Computed values

## Σ41 (338)[1-10] symmetric tilt grain boundary in bcc Mo
r2SCAN results
remark: not checked against measurements
work of separation, W_sep: 4.68 J m⁻²